HfO₂/SiO₂ gate stack on Si₀.₇₅Ge₀.₂₅(001) biaxially strained to Si, added Sb atom (bonded to 1 O at 2.02 Å, 1 Si at 2.56 Å and 1 Ge at 2.58 Å; 0.3 Å into the Si0.75Ge0.25 from the Si0.75Ge0.25/SiO2 interface at the channel's upper face) at a Si dangling bond (backed by one Ge, one O and one Si) with Sb in place of the Si (charge 0; 0.3 Å into the Si0.75Ge0.25 from the Si0.75Ge0.25/SiO2 interface at the channel's upper face) in a stack by HSE06 ΔSCF (remark: atoms' shifts narrowly missed their lab check; one small model of the interface; the alloy is an ordered stand-in) → solid-minus-gas difference in antimony 3d binding energy, taken from the top of the Si₀.₇₅Ge₀.₂₅ valence band for the solid and from the vacuum level for SbH₃ gas -7.14 eV